With r2SCAN+rVV10, we obtain for AsSCl [Pnma] a mean atomic volume of 22.2 Å^3/atom.
With PBE, we obtain for Cs3K2NaSb2 [Pmn2_1] a crystal density of 3.23 g/cm3, a decomposition energy ΔEd (compound minus competing phases) of 11 meV/atom and a cohesive energy of the solid of 1.69 eV per atom.
With r2SCAN, we obtain for MnFeCoNi [P4mm] a maximum local magnetic moment of 3.65 μB, a volume magnetization μ0M of 2.32 T, an abs(P(EF)) of 51 % and an energetic preference for ferromagnetism over the lowest-lying alternative ordering of 52.4 meV per magnetic atom. Experimentally, MnFeCoNi (fcc, Fm-3m) has a saturation moment per atom of 0.19 μB (as-cast, not at 0 K).
Calculations on PaNiGa [F-43m] with r2SCAN yield a magnetic moment of 0.00 μB/atom.